Computed values

Calculations on BaAl2AgGe (space group I4mm, no. 107) with r²SCAN yield a volume of 22.8 Å³/atom.
Calculations on Sr2IrBiO6 (space group P-1, no. 2) with HSE (remark: not the ground state; doubtful) yield a volume of 14.3 Å³/atom.
Calculations on ZrAu2 (space group I4/mmm, no. 139) (on the lattice of NbAu2) with HSE yield a lowest optical phonon at the zone centre (negative if imaginary) of 89.16 cm⁻¹.
With r²SCAN, we obtain for GaAlN2 (space group R-3m, no. 166) (at 6 GPa) a change in volume of -2.180 %.
Calculations on AuInS2 (space group R-3m, no. 166) with r²SCANh yield a calculated band gap of 1.86 eV.
Calculations on Si2ClF5 (space group I4mm) with LDA (remark: doubtful: it relaxed to a cell whose proportions differ from the given one's by over 8%) yield a hole mass (harmonic mean over directions) of 2.019 m_e.
With MACE-MPA-0 (machine-learned potential), we obtain for Ti2Bi5Se12 (space group C2/m, no. 12) a bulk modulus of 45 GPa.
With PET-OMat-S (machine-learned potential), we obtain for In3Al4P4As3 (space group R3m, no. 160) a shear modulus (Hill average) of 34.11 GPa, a Young's modulus (Hill average) of 86.88 GPa, an elastic constant C11 of 112.6 GPa, an elastic constant C12 of 39.59 GPa, an elastic constant C13 of 35.40 GPa and an elastic constant C33 of 130.5 GPa.
Calculations on B19 WIr (space group Pmma, no. 51) (-0.75% biaxial strain in the (100) plane) with HSE yield a density of states within about 0.2 eV of the Fermi level of 0.482 states/eV per atom, a mean Fermi velocity of 6.573 10⁵ m/s, an energy relative to the unstrained cell of 3.813 meV/atom and a mean in-plane stress, positive in tension of -5.681 GPa.
Calculations on CrGa2O4 (space group P-3m1) with r²SCAN+rVV10 yield a volume of 11.3 Å³/atom.
With GGA-PBEsol, we obtain for SrYSi (space group P4/nmm, no. 129) (on the lattice of SrYGa) a density of states within about 0.2 eV of the Fermi level of 0.953 states/eV per atom, a Drude plasma energy (mean over directions) of 2.761 eV, a Drude plasma energy (in the basal plane) of 2.810 eV, a Drude plasma energy (along c) of 2.661 eV, a resistivity times mean free path, ρλ (mean over directions) of 21.34 10⁻¹⁶ Ω m² and a resistivity times mean free path, ρλ (in the basal plane) of 20.02 10⁻¹⁶ Ω m².
With N12, we obtain for MgGaAlSeS2Te (space group P1, no. 1) a volume of 24.9 Å³/atom.
Calculations on Co2Ni2Ga3Hg (space group Fmmm, no. 69) with MACE-MPA-0 (machine-learned potential) yield a formation energy of -0.09 eV/atom.
Calculations on Mg3ZnAg2 (space group P4/mmm, no. 123) with HSE yield a calculated band gap of 0.00 eV.
Calculations on Ga2AsPSe6Te2 (space group P1) with LDA yield a hole mass (harmonic mean over directions) of 0.251 m_e.
Calculations on ScZr2ZnN (space group P4/mmm, no. 123) with SG4 yield a lowest optical phonon at the zone centre (negative if imaginary) of 133.6 cm⁻¹.
Calculations on TiTaWAl (space group Imm2) with GGA-PBEsol yield a volume of 16.1 Å³/atom.
Calculations on Au2AgZn (space group P4/mmm) with GGA-PBEsol yield an elastic constant C13 of 140.8 GPa, an elastic constant C33 of 152.6 GPa, an elastic constant C44 of 59.91 GPa, a Drude plasma energy (mean over directions) of 8.551 eV, a Drude plasma energy (in the basal plane) of 8.837 eV and a Drude plasma energy (along c) of 7.947 eV.
Calculations on Hf5Cu (space group P4/mmm) with r²SCAN yield a volume of 20.5 Å³/atom.
Calculations on ScInS2 (space group R3m) with PET-OMAD-S (machine-learned potential) yield a formation energy of -1.35 eV/atom.
Calculations on Sn3SeS5 (space group R3, no. 146) with LDA (remark: without LO-TO splitting) yield a highest zone-center phonon frequency of 328 cm-1.
Calculations on K2Li2HfSe4 (space group C2/m) with HSE yield a volume of 24.4 Å³/atom.
With GGA-PBEsol, we obtain for Nb8TaW3 (space group C2/m, no. 12) a longitudinal speed of sound in a polycrystal of 4.761 km/s, a transverse speed of sound in a polycrystal of 1.955 km/s and an elastic Debye temperature of 256.4 K.
Calculations on rhombohedral Al4C3 (space group R-3m, no. 166) (+1.5% biaxial strain in the (11-20) plane, other dimensions held) with PET-OMAD-S (machine-learned potential) yield an energy relative to the unstrained cell of 5.997 meV/atom and a mean in-plane stress, positive in tension of 5.436 GPa.